Calculated properties

At the level of a mean-field microkinetic model on r2SCAN+rVV10//rev-vdW-DF2 (worse than guessing on published processes), thermal ALD of MoSi2 on Mo/Si-terminated tetragonal MoSi2(110) from Mo(N(CH3)2)4, then Si3H8 (doses: 10 Pa for 2 s then 100 Pa for 10 s, with 5 s purges) (remark: this model missed its lab check; growth from the precursor alone may be false; the model has no sink for the precursor's carbon, so any that stays limits growth; saturation is unsure, as dense layers rebuild the surface; no growth of MoSi2, with solid C favoured; that may be false, as this functional puts deposition too far uphill; the precursor alone deposits more if its residues can form a compound) shows a net GPC (Mo, 400 °C) of 0.039 atoms/nm² and a net GPC (Si, 400 °C) of 0.078 atoms/nm². According to a mean-field microkinetic model on RPBE//rev-vdW-DF2 (worse than guessing on published processes), thermal ALD of Mo2N on Mo/N-terminated β-Mo2N(001) from MoO2Cl2, then (CH3)3CNH2 (doses: 10 Pa for 2 s then 100 Pa for 10 s, with 5 s purges) (remark: this model missed its lab check; the model lacks some of a nitride's states, so a lack of growth may be false; no growth of Mo2N; that may be false, as this functional puts deposition too far uphill) has a net GPC (Mo, 400 °C) of -0.052 atoms/nm² and a net GPC (N, 400 °C) of 0.00 atoms/nm². At the level of a mean-field microkinetic model on optB88-vdW//rev-vdW-DF2 (worse than guessing on published processes), thermal Mo ALD on Mo(111) from cyclopentadienylmolybdenum dicarbonyl nitrosyl followed by H2 (doses: 10 Pa for 2 s then 100 Pa for 10 s, with 5 s purges) (remark: this model missed its lab check; the precursor already loosens a ligand as it lands; the model has no sink for the precursor's carbon, so any that stays limits growth; no growth of Mo, with solid MoC favoured; that may be false, as this functional puts deposition too far uphill) shows a net GPC (Mo, 200 °C) of 0.00 atoms/nm² and a net GPC (Mo, 300 °C) of 0.00 atoms/nm². According to a mean-field microkinetic model on r2SCAN+rVV10//rev-vdW-DF2 (worse than guessing on published processes), thermal ALD of Mo3Si on Si-terminated Mo3Si(110) from MoH2Cp2, then SiHCl3, then H2 (doses: 10 Pa for 2 s then 100 Pa for 10 s then 100 Pa for 10 s, with 5 s purges) (remark: this model missed its lab check; growth from the precursor alone may be false; the model has no sink for the precursor's carbon, so any that stays limits growth; some by-products' volatility is assumed; no growth of Mo3Si; that may be false, as this functional puts deposition too far uphill) has a net GPC (Mo, 100 °C) of 0.00 atoms/nm² and a net GPC (Si, 100 °C) of 0.00 atoms/nm².